First-principles data

Calculations on the Pb_Sc defect in zircon-type ScVO4 (25% Pb) with DFT (r2SCAN) (remark: doubtful: the moment doesn't fit the electron count, so bands are partly filled on this k-mesh) yield a net μ_spin per cell of 0.843 Bohr magnetons and a maximum atom-resolved spin moment of 0.189 Bohr magnetons. With r²SCAN+D3(BJ)-ATM, we obtain for the Se_Cl defect in Sr2HFCl2 [P-4m2, No. 115] (1 in 16) a net μ_spin per cell of 1 Bohr magnetons and a maximum atom-resolved spin moment of 0.623 Bohr magnetons. With DFT (r2SCAN), we obtain for the Sn_Ga defect (next to 8 Ga and 4 Mn) in Mn2Ga3 [P4/m, No. 83] (1 in 18) (remark: doubtful) a net μ_spin per cell of 38.99 Bohr magnetons. Calculations on Ge substituting for Mn in Ac2MnNiO6 [C2/m] (1 in 4) with r²SCAN+rVV10 yield a net μ_spin per cell of 17 Bohr magnetons and a maximum atom-resolved spin moment of 2.795 Bohr magnetons.